First-principles data

TaNbMo2Co8 (No. 156) was studied in MACE-MPA-0 (machine-learned potential), where its elastic constant C44 equals 77.46 GPa, its Poisson's ratio (Hill average) equals 0.327, its longitudinal speed of sound in a polycrystal equals 5.682 km/s, its transverse speed of sound in a polycrystal equals 2.880 km/s and its elastic Debye temperature equals 414.1 K.
La2BiFeO6 (No. 148) was studied in MACE-MPA-0 (machine-learned potential), where its elastic constant C44 equals 23.82 GPa, its Poisson's ratio (Hill average) equals 0.339, its longitudinal speed of sound in a polycrystal equals 4.406 km/s, its transverse speed of sound in a polycrystal equals 2.177 km/s and its elastic Debye temperature equals 296.0 K.